Computed values

Formula, System, Method, Remark, Result
F diffusion along the Σ11 (113)[1-10] symmetric tilt grain boundary in fcc Rh, -, RPBE, the same calculation in r2SCAN missed its lab check, "activation energy including any defect formation (along [1-10]) 1.51 eV; activation energy including any defect formation (along [33-2]) 2.01 eV; activation energy in the easiest direction minus the bulk's -0.81 eV; activation energy in the easiest direction minus the bulk's, plus the segregation energy -1.54 eV"
reaction Ru(C6H6)(chd)(g) + 8 H2(g) → Ru(s) + C6H6(g) + 6 CH4(g), "chd: 1,3-cyclohexadiene", rev-vdW-DF2, "this method missed its lab check, putting depositions too far uphill", electronic reaction energy -7.40 eV; reaction free energy with each gas at 1 bar (200 °C) -5.58 eV; reaction free energy with each gas at 1 bar (300 °C) -5.44 eV; reaction free energy with each gas at 1 bar (400 °C) -5.27 eV